Formula  Space group  Theory  Result
KLiIn₂Br₈  I-4m2, tetragonal  r2SCAN+rVV10  in-plane (ab) electron effective mass 0.55 m_e; conduction-band effective mass along c 0.29 m_e
CsNaTl₂Br₈  I-4, tetragonal  r2SCAN+rVV10  in-plane (ab) electron effective mass 0.48 m_e; conduction-band effective mass along c 0.66 m_e
MnSb2S4  Pnma  r²SCAN  conduction-band effective mass along b 0.22 m_e; effective electron mass in the a direction 0.85 m_e; conduction-band effective mass along c 1.4 m_e
C19H12INO  P21  r2SCAN+rVV10  effective electron mass in the a direction 3.5 m_e; conduction-band effective mass along b 9.8 m_e
C₈H₂₀Cl₂CoN₄O₄  P-1, triclinic  r2SCAN+rVV10  electron effective mass m_e* at 14° from c 16 m_e; effective electron mass at 15° to the a direction 46 m_e
PuSBr  Pmmn  r2SCAN+rVV10  conduction-band effective mass along b 3.6 m_e; effective electron mass in the a direction 9.1 m_e
K₂PtSeS  Imm2, orthorhombic  r2SCAN+rVV10  effective electron mass in the a direction 0.34 m_e; conduction-band effective mass along c 0.55 m_e; conduction-band effective mass along b 22 m_e
CsCeMnTe₃  Cmcm, orthorhombic  r2SCAN+rVV10  conduction-band effective mass along c 9.2 m_e
Na₄Co₃PaO₈  C2/m, monoclinic  r2SCAN+U  conduction-band effective mass along b 7.3 m_e; effective electron mass at 6° to the a direction 32 m_e
Zn₃As₂O₆  Pbam, orthorhombic  r²SCAN  effective electron mass in the a direction 1.1 m_e; conduction-band effective mass along c 1.9 m_e; conduction-band effective mass along b 2.2 m_e
Ca2AsI  R-3m  r2SCAN+rVV10  in-plane (ab) electron effective mass 0.43 m_e; conduction-band effective mass along c 0.48 m_e
AgMn(PO₄)₂  C2/m, monoclinic  r2SCAN+U  conduction-band effective mass at 5° from the normal to the (001) plane 1.2 m_e; conduction-band effective mass along b 1.6 m_e; effective electron mass at 5° to the a direction 2.2 m_e